Calculated properties

SCAN run on Tl2NaIrF6 (space group Fm-3m) finished: theoretical VBM–CBM gap = 2.05 eV
HISS run on hexagonal Ta2Zr3VN6 (space group P-6m2) finished: theoretical VBM–CBM gap = 0.00 eV
vdW-DF-C09 run on Na2BaSiTe4 (space group I-42m), on the lattice of Na2BaSiSe4 finished: theoretical VBM–CBM gap = 0.76 eV
HSEsol run on ZrTe2 (space group R-3m), at 4.5 GPa finished: theoretical VBM–CBM gap = 0.00 eV